First-principles data

[DFT (r2SCAN)] GaZnLi2 [F-43m]: ΔEf = -0.33 eV atom⁻¹
[DFT (r2SCAN)] AlFe3LiSi3N8 [P-4]: calculated Eg = 0.00 eV
[r2SCAN+rVV10, with independent particles] NiRhIn2 [Fm-3m]: k (film, λ = 193 nm) = 2.84, film RI at 193 nm = 2.07, layer thickness d (OD = 3, λ = 193 nm) = 37 nm
[Ziman's formula (on r2SCAN's electron-phonon coupling, with PBEsol's spin-orbit correction)] Pt2Se3 [R-3m]: (1/ρ)(dρ/dT) of the phonon-limited resistivity at 300 K in r2SCAN with any SOC correction = 0.354 % per K
[DFT (r2SCAN)] Ti2Ca3O7 [Pbcn]: r2SCAN electronic dielectric constant = 4.79
[Boltzmann equation in the hybrid HSE06] Gd2Ge2O7 [Fd-3m], temperature: 300 (remark: without scattering by spins): HSE06-BTE ⟨κl⟩ at 300 K = 5.97 W/mK, HSE06 Boltzmann-transport lattice thermal conductivity κl along the poorest-conducting direction at 300 K = 5.97 W/mK, max-to-min anisotropy ratio of the phonon thermal conductivity at 300 K from HSE06 BTE calculations = 1.00
[Boltzmann equation in r2SCAN+rVV10] K3InSb2 [Ibam], temperature: 300: r2SCAN BTE lattice thermal conductivity at 300 K, averaged over x, y and z = 0.65 W/mK, lattice thermal conductivity along the least conductive direction at 300 K (BTE, r2SCAN) = 0.51 W/mK, lattice thermal conductivity anisotropy ratio κ_max/κ_min at 300 K (BTE, r2SCAN) = 1.42, average frequency-normalised phonon broadening at 300 K from r2SCAN including dispersion interactions = 4.4 %, relative coherence contribution to the lattice thermal conductivity at 300 K (dispersion-corrected r2SCAN) = 19 %
[DFT (r2SCAN)] VWTc2 [Fm-3m], (331) surface: surface energy = 3.25 J/m^2
[r2SCAN+rVV10] K2Sr6Cd7Ge39 [R3], (02-21) surface (remark: may be polar): surface energy = 0.79 J/m^2
[DFT (r2SCAN)] Tb5Ge3C [P63/mcm]: V/N = 22.7 A^3/atom
[r2SCAN+rVV10] NaSbTe2 [R-3m]: ρ_calc = 5.33 g cm⁻³, energy above the convex hull of competing phases = -31 meV/atom, E_coh per atom = 2.75 eV atom⁻¹; vs observed: NaSbTe2 (cubic, Fm-3m): density 5.24 g/cm³ (X-ray density, metastable, quenched)
[G₀W₀@r2SCAN (with r2SCAN's spin-orbit coupling added)] MgCd3Te4 [Amm2]: calculated Eg^dir (G0W0+SOC) = 1.96 eV, calculated G₀W₀+SOC gap difference Eg(direct) − Eg(fundamental) = 0.00 eV